Computed values

We ran r²SCAN+SOC + Boltzmann transport with a constant mean free path on B2 MgAg (DFT-r2SCAN optimised crystal structure) (remark: the same calculation in r2SCAN missed its lab check) and found that its initial slope dρ_H/dB of the ordinary Hall resistivity at 295 K (negative if electron-like) is 0.538 ×10⁻¹⁰ m³/C.
When ScNiGa2 in Cmcm (r2SCAN structure, axes a < c < b) is calculated with LAK + Boltzmann transport with a constant mean free path (remark: the same calculation in r2SCAN missed its lab check), the ordinary RH (B ∥ a, B → 0, 295 K) is 1.42 ×10⁻¹⁰ m³/C, the weak-field ordinary Hall coefficient at 295 K with the magnetic field along the b axis is 6.04 ×10⁻¹⁰ m³/C, the normal Hall coefficient at 295 K in a weak magnetic field parallel to c (negative for n-type conduction) is 2.65 ×10⁻¹⁰ m³/C and the directional mean of the ordinary Hall coefficient for ωcτ ≪ 1 at 295 K (RH < 0 for electrons) is 3.37 ×10⁻¹⁰ m³/C.